DFT results

* underdense amorphous InGaZnO<sub>4</sub> of density 4.75 g/cm³, In atom (neighbours O at 2.11, 2.12, 2.14, 2.14 and 2.36 Å; nearest metal Ga at 3.03 Å; 5.39 Å from the defect) at an O vacancy holding one H (charge 0; as H on metal; the missing O was bonded to 1 In, 1 Ga and 1 Zn; nearest metals Zn at 1.7 Å, Ga at 1.9 Å, In at 2.8 Å, Ga at 3.2 Å and Zn at 3.7 Å): DFT-r2SCAN (remark: a learned potential made the glass; it may ionize in a larger cell; this form is never the stable one in HSE06) s-projected atomic spin population (PAW sphere) 0.013 electrons, p spin population ρ<sub>p</sub> inside the atom's PAW sphere 0.005 electrons, d-orbital spin population in the atom's PAW sphere 0.001 electrons